Computed values

At the ωB97M-V/C-PCM//B3LYP-D4 level, the aqueous cleavage of the In-O bond of In(OH)F(H2O)-OIn(OH)2(H2O) (a cluster model of In2O3) by H2O2 (keeping its O-O bond) (3 further explicit waters, etchant at 1 mol/L, a path on which the metal first binds the new group) (remark: this method missed its lab check; includes the metal's uptake of water; the metal may hold too few waters; forms with a further bridge, which can be much lower, were left out) shows a Gibbs energy of the reactant complex relative to the separated reactants (25 °C) of -60.1 kJ/mol, a Gibbs energy of the first transition state relative to the separated reactants (In-O forms, 25 °C) of -29.1 kJ/mol, a Gibbs energy of the first intermediate relative to the separated reactants (with the bond whole and a new group other than water on the metal, 25 °C) of -57.7 kJ/mol, a Gibbs energy of the second intermediate relative to the separated reactants (with the bond whole and a new group other than water on the metal, 25 °C) of -65.0 kJ/mol, a Gibbs energy of the third transition state relative to the separated reactants (In-O breaks and H transfer, 25 °C) of -13.9 kJ/mol and a Gibbs energy of the product complex relative to the separated reactants (25 °C) of -37.6 kJ/mol. According to ωB97M-V/SMD//B3LYP-D4, the aqueous cleavage of the Si-N bond of Si(NH2)2F-NHSiH3 (a cluster model of silicon nitride) by H2O2 (keeping its O-O bond) (3 further explicit waters, etchant at 1 mol/L, associative path) (remark: this method missed its lab check) has a Gibbs energy of the reactant complex relative to the separated reactants (25 °C) of 21.7 kJ/mol, a Gibbs energy of the first transition state relative to the separated reactants (Si-O forms, 25 °C) of 43.5 kJ/mol, a Gibbs energy of the first intermediate relative to the separated reactants (adduct, 25 °C) of 32.0 kJ/mol, a Gibbs energy of the second intermediate relative to the separated reactants (adduct, 25 °C) of 52.4 kJ/mol, a Gibbs energy of the third intermediate relative to the separated reactants (adduct, 25 °C) of -21.3 kJ/mol and a Gibbs energy of the fourth intermediate relative to the separated reactants (adduct, 25 °C) of 2.1 kJ/mol. At the LC-ωPBE-D3(BJ)/SMD//B3LYP-D4 level, the aqueous VO(OH)2-OVO(OH)2 + H2O2 reaction (V–O cleaved, etchant O–O bond preserved, V2O5 cluster model) (3 further explicit waters, etchant at 1 mol/L, a path on which the metal first binds the new group) (remark: this method missed its lab check; includes the metal's uptake of water; the metal may hold too few waters; forms with a further bridge, which can be much lower, were left out) shows a Gibbs energy of the reactant complex relative to the separated reactants (25 °C) of 30.3 kJ/mol, a Gibbs energy of the first transition state relative to the separated reactants (V-O forms, 25 °C) of 46.4 kJ/mol, a Gibbs energy of the first intermediate relative to the separated reactants (with the bond whole and a new group other than water on the metal, 25 °C) of 38.6 kJ/mol, a Gibbs energy of the second intermediate relative to the separated reactants (with the bond whole and a new group other than water on the metal, 25 °C) of 26.2 kJ/mol, a Gibbs energy of the third transition state relative to the separated reactants (V-O forms and H transfer, 25 °C) of 45.0 kJ/mol and a Gibbs energy of the third intermediate relative to the separated reactants (with the bond whole and a new group other than water on the metal, 25 °C) of -2.7 kJ/mol. At the ωB97M-V/SMD//B3LYP-D4 level, H3PO4-induced splitting of InCl2(H2O)-AsH2 (InAs model cluster) at its In–As bond under aqueous conditions (3 further explicit waters, etchant at 1 mol/L, a path on which the metal first binds the new group) (remark: this method missed its lab check; includes the metal's uptake of water; the metal may hold too few waters) shows a Gibbs energy of the reactant complex relative to the separated reactants (25 °C) of 16.2 kJ/mol, a Gibbs energy of the first transition state relative to the separated reactants (In-O forms, 25 °C) of 26.2 kJ/mol, a Gibbs energy of the first intermediate relative to the separated reactants (with the bond whole and a new group other than water on the metal, 25 °C) of 2.1 kJ/mol, a Gibbs energy of the second transition state relative to the separated reactants (H transfer, 25 °C) of 62.1 kJ/mol, a Gibbs energy of the second intermediate relative to the separated reactants (with the bond whole and a new group other than water on the metal, 25 °C) of 2.2 kJ/mol and a Gibbs energy of the third transition state relative to the separated reactants (In-As breaks, 25 °C) of 23.9 kJ/mol. According to ωB97M-V/SMD//B3LYP-D4, Ti–O bond cleavage in the titanium silicate cluster model Ti(OH)3–OSi(OH)3 by aqueous H2O2 with the reagent's O–O bond left intact (3 further explicit waters, etchant at 1 mol/L, a path on which the metal first binds the new group) (remark: this method missed its lab check; includes the metal's uptake of water; the metal may hold too few waters; forms with a further bridge, which can be much lower, were left out) has a Gibbs energy of the reactant complex relative to the separated reactants (25 °C) of 10.7 kJ/mol, a Gibbs energy of the first transition state relative to the separated reactants (Ti-O forms, 25 °C) of 43.8 kJ/mol, a Gibbs energy of the intermediate relative to the separated reactants (with the bond whole and a new group other than water on the metal, 25 °C) of 38.5 kJ/mol, a Gibbs energy of the second transition state relative to the separated reactants (Ti-O breaks, 25 °C) of 44.3 kJ/mol and a Gibbs energy of the product complex relative to the separated reactants (25 °C) of 2.5 kJ/mol. At the LC-ωPBE-D3(BJ)/SMD//B3LYP-D4 level, the rupture of the Si–N linkage of Si(NHSiH3)3-NH2, a molecular model of silicon nitride, by HF together with H3PO4 in aqueous medium (3 further explicit waters, etchant at 1 mol/L, its parts already together, associative path) (remark: this method missed its lab check) shows a Gibbs energy of the reactant complex relative to the separated reactants (25 °C) of -16.2 kJ/mol, a Gibbs energy of the first transition state relative to the separated reactants (Si-O forms, 25 °C) of 4.0 kJ/mol, a Gibbs energy of the first intermediate relative to the separated reactants (adduct, 25 °C) of -17.2 kJ/mol, a Gibbs energy of the second transition state relative to the separated reactants (H transfer, 25 °C) of -14.8 kJ/mol, a Gibbs energy of the second intermediate relative to the separated reactants (adduct, 25 °C) of -37.0 kJ/mol and a Gibbs energy of the third transition state relative to the separated reactants (Si-F forms and 2 H transfers, 25 °C) of 6.3 kJ/mol. According to ωB97M-V/SMD//B3LYP-D4, the H3PO4-aided reaction of Si(OH)2F-NHSiH3 (SiN cluster model) with liquid water to break the Si-N bond (3 further explicit waters, etchant at 1 mol/L, associative path) (remark: this method missed its lab check) has a Gibbs energy of the reactant complex relative to the separated reactants (25 °C) of 29.4 kJ/mol, a Gibbs energy of the first transition state relative to the separated reactants (Si-O forms, 25 °C) of 36.8 kJ/mol, a Gibbs energy of the first intermediate relative to the separated reactants (adduct, 25 °C) of 36.7 kJ/mol, a Gibbs energy of the second transition state relative to the separated reactants (H transfer, 25 °C) of 44.4 kJ/mol, a Gibbs energy of the second intermediate relative to the separated reactants (adduct, 25 °C) of 38.3 kJ/mol and a Gibbs energy of the third intermediate relative to the separated reactants (adduct, 25 °C) of 9.3 kJ/mol. According to r²SCAN-D4/SMD//B3LYP-D4, the scission by aqueous HF2⁻ of the Hf–N bond in a Hf(OH)3-NH2 cluster modeling the oxidized surface of hafnium nitride (3 further explicit waters, etchant at 1 mol/L, a path on which the metal first binds the new group) (remark: this method missed its lab check; includes the metal's uptake of water; the metal may hold too few waters) has a Gibbs energy of the reactant complex relative to the separated reactants (25 °C) of -119.2 kJ/mol, a Gibbs energy of the first transition state relative to the separated reactants (Hf-F forms, 25 °C) of -87.7 kJ/mol, a Gibbs energy of the first intermediate relative to the separated reactants (with the bond whole and a new group other than water on the metal, 25 °C) of -155.4 kJ/mol, a Gibbs energy of the second transition state relative to the separated reactants (Hf-F forms, 25 °C) of -113.0 kJ/mol, a Gibbs energy of the second intermediate relative to the separated reactants (with the bond whole and a new group other than water on the metal, 25 °C) of -184.7 kJ/mol and a Gibbs energy of the third transition state relative to the separated reactants (Hf-N breaks, 25 °C) of -135.5 kJ/mol. According to LC-ωPBE-D3(BJ)/SMD//B3LYP-D4, Ge-H bond oxidation by aqueous HO2⁻ (SiGe cluster model GeH2(SiH3)-H) (3 further explicit waters, etchant at 1 mol/L, one-step oxidation) (remark: this method missed its lab check) has a Gibbs energy of the reactant complex relative to the separated reactants (25 °C) of 32.6 kJ/mol, a Gibbs energy of the transition state relative to the separated reactants (Ge-O forms, H-O forms, Ge-H breaks and O-O breaks, 25 °C) of 161.0 kJ/mol and a Gibbs energy of the product complex relative to the separated reactants (25 °C) of -334.8 kJ/mol. At the ωB97M-V/SMD//B3LYP-D4 level, the reaction of the HF2⁻ anion with YF2(H2O)–OY(OH)2(H2O) (model compound for Y2O3) that cleaves the Y–O linkage in water (3 further explicit waters, etchant at 1 mol/L, a path on which the metal first binds the new group) (remark: this method missed its lab check; includes the metal's uptake of water; the metal may hold too few waters; forms with a further bridge, which can be much lower, were left out) shows a Gibbs energy of the reactant complex relative to the separated reactants (25 °C) of -92.3 kJ/mol, a Gibbs energy of the first transition state relative to the separated reactants (Y-F forms, 25 °C) of -69.3 kJ/mol, a Gibbs energy of the first intermediate relative to the separated reactants (with the bond whole and a new group other than water on the metal, 25 °C) of -131.7 kJ/mol, a Gibbs energy of the second transition state relative to the separated reactants (Y-F forms, 25 °C) of -96.4 kJ/mol, a Gibbs energy of the second intermediate relative to the separated reactants (with the bond whole and a new group other than water on the metal, 25 °C) of -144.3 kJ/mol and a Gibbs energy of the product complex relative to the separated reactants (25 °C) of -104.1 kJ/mol. According to ωB97M-V/C-PCM//B3LYP-D4, Si–O bond scission in aqueous Si(OH)2F-OSiH3, a molecular model of SiO2, by H2O with the aid of NH3 (3 further explicit waters, etchant at 1 mol/L, associative path) (remark: this method missed its lab check) has a Gibbs energy of the reactant complex relative to the separated reactants (25 °C) of 15.0 kJ/mol, a Gibbs energy of the first transition state relative to the separated reactants (Si-O forms and H transfer, 25 °C) of 42.3 kJ/mol, a Gibbs energy of the intermediate relative to the separated reactants (adduct, 25 °C) of 9.0 kJ/mol, a Gibbs energy of the second transition state relative to the separated reactants (Si-O breaks, 25 °C) of 51.6 kJ/mol and a Gibbs energy of the product complex relative to the separated reactants (25 °C) of 20.5 kJ/mol. At the PBE0-D3(BJ)/SMD//B3LYP-D4 level, Ge-H bond oxidation by H2O2 in water (SiGe cluster model Ge(SiH3)2(OH)-H) (3 further explicit waters, etchant at 1 mol/L, one-step oxidation) (remark: this method missed its lab check) shows a Gibbs energy of the reactant complex relative to the separated reactants (25 °C) of 16.6 kJ/mol, a Gibbs energy of the transition state relative to the separated reactants (Ge-O forms, H-O forms, Ge-H breaks, O-O breaks and 3 H transfers, 25 °C) of 119.6 kJ/mol and a Gibbs energy of the product complex relative to the separated reactants (25 °C) of -362.1 kJ/mol. According to PBE0-D3(BJ)/SMD//B3LYP-D4, Si nitride Si-N bond cleavage by OH⁻ (Si(OH)2F-NHSiH3 cluster, aqueous phase) (3 further explicit waters, etchant at 1 mol/L, associative path) (remark: this method missed its lab check) has a Gibbs energy of the reactant complex relative to the separated reactants (25 °C) of -22.2 kJ/mol, a Gibbs energy of the first transition state relative to the separated reactants (Si-O forms and 2 H transfers, 25 °C) of 32.6 kJ/mol, a Gibbs energy of the first intermediate relative to the separated reactants (adduct, 25 °C) of -14.9 kJ/mol, a Gibbs energy of the second transition state relative to the separated reactants (H transfer, 25 °C) of 14.8 kJ/mol, a Gibbs energy of the second intermediate relative to the separated reactants (adduct, 25 °C) of 12.2 kJ/mol and a Gibbs energy of the third intermediate relative to the separated reactants (adduct, 25 °C) of -4.6 kJ/mol. According to DLPNO-CCSD(T)/CBS//B3LYP-D4 plus ωB97M-V/SMD solvation, HF attack on Si(OH)2F-H with Si–H cleavage in water (3 further explicit waters, etchant at 1 mol/L, associative path) (remark: this method missed its lab check) has a Gibbs energy of the reactant complex relative to the separated reactants (25 °C) of 21.1 kJ/mol, a Gibbs energy of the first transition state relative to the separated reactants (Si-F forms and 2 H transfers, 25 °C) of 42.0 kJ/mol, a Gibbs energy of the intermediate relative to the separated reactants (adduct, 25 °C) of 28.3 kJ/mol, a Gibbs energy of the second transition state relative to the separated reactants (Si-H breaks and H transfer, 25 °C) of 76.0 kJ/mol and a Gibbs energy of the product complex relative to the separated reactants (25 °C) of -85.4 kJ/mol. According to r²SCAN-D4/SMD//B3LYP-D4, the aqueous cleavage of the Si-O bond of Si(OH)2-O in the ring Si(OH)2O(SiH2O)3 (a cluster model of SiO2) by HF2⁻ (3 further explicit waters, etchant at 1 mol/L, associative path) (remark: this method missed its lab check) has a Gibbs energy of the reactant complex relative to the separated reactants (25 °C) of 4.7 kJ/mol, a Gibbs energy of the first transition state relative to the separated reactants (Si-F forms, 25 °C) of 37.3 kJ/mol, a Gibbs energy of the intermediate relative to the separated reactants (adduct, 25 °C) of 23.8 kJ/mol, a Gibbs energy of the second transition state relative to the separated reactants (Si-O breaks and H transfer, 25 °C) of 32.1 kJ/mol and a Gibbs energy of the product complex relative to the separated reactants (25 °C) of 3.0 kJ/mol. According to PBE0-D3(BJ)/SMD//B3LYP-D4, the aqueous cleavage of the Ti-O bond of TiF3-OTi(OH)3 (a cluster model of TiO2) by HF (3 further explicit waters, etchant at 1 mol/L, a path on which the metal first binds the new group) (remark: this method missed its lab check; includes the metal's uptake of water; the metal may hold too few waters; forms with a further bridge, which can be much lower, were left out) has a Gibbs energy of the reactant complex relative to the separated reactants (25 °C) of -17.2 kJ/mol, a Gibbs energy of the first transition state relative to the separated reactants (Ti-F forms and 2 H transfers, 25 °C) of 11.7 kJ/mol, a Gibbs energy of the intermediate relative to the separated reactants (with the bond whole and a new group other than water on the metal, 25 °C) of -39.9 kJ/mol and a Gibbs energy of the product complex relative to the separated reactants (25 °C) of -25.9 kJ/mol.